Computed values

At the r²SCAN+rVV10 level, In1 La1 Se3 Zn1 [Pnma] shows a band centre from the valence band top (filled shells, In 5s) of -2.98 eV, an electrons per atom (filled shells, In 5p) of 1.0, an electrons per atom (filled shells, Se 4p) of 4.7 and a band centre from the valence band top (filled shells, Se 4p) of -2.64 eV.
According to r²SCAN+rVV10, Br6 Ta1 Te2 [P1̄] has a band centre from the valence band top (filled shells, Br 4p) of -2.00 eV.
At the r²SCAN+rVV10 level, Cs1 Cu1 Np1 Se3 [Cmcm] shows a band centre from the valence band top (filled shells, Np 5f) of -0.76 eV, an electrons per atom (filled shells, Se 4p) of 4.6 and a band centre from the valence band top (filled shells, Se 4p) of -2.30 eV.
According to r²SCAN+rVV10, Cs2 Na1 Sb2 Tl1 [Ibam] has a band centre from the valence band top (filled shells, Sb 5s) of -8.24 eV, an electrons per atom (filled shells, Sb 5p) of 4.1 and a band centre from the valence band top (filled shells, Sb 5p) of -1.24 eV.
According to r²SCAN+rVV10, Pb5AuCl12 [C2/m] has a band centre from the valence band top (filled shells, Cl 3p) of -2.79 eV.
According to r²SCAN+rVV10, BaAu2SiSe3S [P1] has a band centre from the valence band top (filled shells, Se 4p) of -3.49 eV, an electrons per atom (filled shells, S 3p) of 4.8 and a band centre from the valence band top (filled shells, S 3p) of -3.88 eV.
At the r²SCAN+rVV10 level, Ag2 Rb2 S1 Se3 Zr1 [P1] shows a band centre from the valence band top (filled shells, Se 4p) of -2.03 eV, an electrons per atom (filled shells, S 3p) of 4.8 and a band centre from the valence band top (filled shells, S 3p) of -2.39 eV.
At the r²SCAN+rVV10 level, KIn3Cl6 [P21/c] shows a band centre from the valence band top (filled shells, Cl 3p) of -2.70 eV.
According to r²SCAN+rVV10, Ag1 Gd1 Ra1 Se3 [Cmcm] has a band centre from the valence band top (filled shells, Se 4p) of -2.12 eV.
At the r²SCAN+U+rVV10 level, Cl6 Cs2 Mn1 Tl2 [C2/m] shows a band centre from the valence band top (filled shells, Mn 3d) of -2.79 eV, an electrons per atom (filled shells, Cl 3p) of 5.6 and a band centre from the valence band top (filled shells, Cl 3p) of -2.05 eV.
According to r²SCAN+rVV10, Ag1 Al1 Te4 Zn2 [I4̄2m] has a band centre from the valence band top (filled shells, Te 5s) of -11.27 eV, an electrons per atom (filled shells, Te 5p) of 4.8 and a band centre from the valence band top (filled shells, Te 5p) of -2.60 eV.
According to r²SCAN+rVV10, Ga3 I6 In1 K2 [C2/m] has a band centre from the valence band top (filled shells, Ga 4s) of -3.84 eV, an electrons per atom (filled shells, Ga 4p) of 1.0, an electrons per atom (filled shells, I 5p) of 5.3 and a band centre from the valence band top (filled shells, I 5p) of -2.35 eV.
At the r²SCAN+rVV10 level, KCdAcBr6 [P-31c] shows a band centre from the valence band top (filled shells, Ac 5f) of -0.72 eV, an electrons per atom (filled shells, Br 4p) of 5.5 and a band centre from the valence band top (filled shells, Br 4p) of -0.88 eV.
According to r²SCAN+rVV10, CsTl5Br6 [C2/m] has a band centre from the valence band top (filled shells, Br 4p) of -1.75 eV.
According to r²SCAN+U, Br6 Hg1 Na1 Np1 [P312] has a band centre from the valence band top (filled shells, Br 4p) of -2.30 eV.
At the r²SCAN+rVV10 level, KIn3Br4 [P2/c] shows a band centre from the valence band top (filled shells, Br 4p) of -2.85 eV.
According to r²SCAN+rVV10, LiGeTe2 [P-1] has a band centre from the valence band top (filled shells, Te 5p) of -2.14 eV.
At the r²SCAN+rVV10 level, Ag3 Cs1 Tb2 Te5 [Cmcm] shows a band centre from the valence band top (filled shells, Te 5s) of -11.17 eV, an electrons per atom (filled shells, Te 5p) of 4.8 and a band centre from the valence band top (filled shells, Te 5p) of -2.55 eV.
According to r²SCAN+rVV10, Rb2 S1 Sn1 Te2 [P1̄] has a band centre from the valence band top (filled shells, Te 5s) of -9.73 eV, an electrons per atom (filled shells, Te 5p) of 4.8, a band centre from the valence band top (filled shells, Te 5p) of -0.90 eV, an electrons per atom (filled shells, S 3p) of 4.8 and a band centre from the valence band top (filled shells, S 3p) of -2.39 eV.
At the r²SCAN+rVV10 level, Br5 Cu1 Pb2 [C2/c] shows a band centre from the valence band top (filled shells, Br 4p) of -3.16 eV.
At the r²SCAN+rVV10 level, CsSnSbSe3 [P21/m] shows a band centre from the valence band top (filled shells, Sb 5s) of -8.32 eV, an electrons per atom (filled shells, Sb 5p) of 2.4, an electrons per atom (filled shells, Se 4p) of 4.6 and a band centre from the valence band top (filled shells, Se 4p) of -2.66 eV.
According to r²SCAN+rVV10, Br4 Rb2 Yb1 [I4/mmm] has a band centre from the valence band top (filled shells, Br 4p) of -5.19 eV.
According to r²SCAN+rVV10, H1 Pa1 S1 Te1 [R3m] has a band centre from the valence band top (filled shells, Te 5s) of -9.80 eV, an electrons per atom (filled shells, Te 5p) of 4.0, a band centre from the valence band top (filled shells, Te 5p) of -1.23 eV, an electrons per atom (filled shells, S 3p) of 4.3 and a band centre from the valence band top (filled shells, S 3p) of -2.52 eV.
According to r²SCAN+rVV10, Ag1 Ca1 Te3 Y1 [C2/m] has a band centre from the valence band top (filled shells, Te 5p) of -2.51 eV.
At the r²SCAN+rVV10 level, Eu1 Sr1 Te3 Zn1 [Cmcm] shows a band centre from the valence band top (filled shells, Te 5s) of -11.96 eV, an electrons per atom (filled shells, Te 5p) of 4.9 and a band centre from the valence band top (filled shells, Te 5p) of -3.35 eV.
At the r²SCAN+U+rVV10 level, Cl5 Mn2 Tl1 [Cmcm] shows a band centre from the valence band top (filled shells, Cl 3p) of -2.37 eV.
According to r²SCAN+U, Ag2 Cl8 Pu1 Sr1 [P1̄] has a band centre from the valence band top (filled shells, Cl 3p) of -2.59 eV.
At the r²SCAN+rVV10 level, Ag1 Br6 Rb1 Zr1 [P3̄1c] shows a band centre from the valence band top (filled shells, Br 4p) of -2.19 eV.
According to DFT (r2SCAN), Gd2SCl4 [C2/c] has a band centre from the valence band top (filled shells, Cl 3p) of -2.35 eV.
At the DFT (r2SCAN) level, Ag1 Al1 S4 Zn2 [I4̄2m] shows a band centre from the valence band top (filled shells, S 3p) of -2.85 eV.
According to r²SCAN+rVV10, KCaAlTe3 [Cmcm] has a band centre from the valence band top (filled shells, Te 5p) of -1.76 eV.
At the r²SCAN+U+rVV10 level, RbMnSeCl6 [P1] shows a band centre from the valence band top (filled shells, Cl 3p) of -2.83 eV.